Formula & Space group & Functional & Formation energy per atom [eV atom⁻¹] \\
\hline
Y3MgCuAu2In2 & Amm2 & r²SCAN & -0.7 \\
TlS₃Cl & P-1 & r2SCAN+rVV10 & -0.4 \\